Computed values

| crystal | space group | method | result |
|---|---|---|---|
| monoclinic FeRh2Se4 | #12 | r2SCAN | logarithmic volume derivative of the magnetic moment 0.34; inverse volume compressibility 76.3 GPa |
| monoclinic TlCrGeS3 | #11 | r²SCAN shifted to the HSE06 gap | calculated absorption onset relative to the band gap 0.48 eV; E_onset (direct absorption, α = 10/μm) 2.06 eV; optical absorption coefficient for vertical transitions at a wavelength of 589 nm 12 per μm; ideal solar conversion efficiency of a 0.5 micron thick PV cell without phonon-assisted absorption 14.2 % |
| monoclinic In3ZrCl7 | #8 | r²SCAN+rVV10 | valence-band separation E_v1 − E_v2 0.76 eV |
| cubic TiPtCuZn | #216 | r2SCAN | elastic shear modulus 38.4 GPa; Young's modulus 107 GPa; Poisson ratio 0.40; calculated density 10.9 g/cm^3; inverse volume compressibility 175 GPa; elastic anisotropy (universal index) 7.2 |
| rhombohedral SrSc2Pd9 | #166 | r2SCAN | abs(C_Q) for Sc 3.33 MHz; highest pure quadrupole resonance frequency of scandium 0.713 MHz |
| tetragonal CaRhPdAs2 | #119 | r2SCAN | As 4p orbital occupancy per atom 3.7; occupied As 4p band center relative to the Fermi level -4.46 eV |
| V2BC | Cmcm | r2SCAN | V 3d orbital occupancy per atom 3.8; occupied V 3d band center relative to the Fermi level -3.06 eV; B 2p orbital occupancy per atom 2.6; occupied B 2p band center relative to the Fermi level -4.58 eV; C 2p orbital occupancy per atom 3.3; occupied C 2p band center relative to the Fermi level -4.59 eV |
| TlAg2IF2 | P21/m | r2SCAN | closest Ag–F contact distance 2.38 Å; closest Tl–F contact distance 2.43 Å; closest Ag–I contact distance 2.89 Å |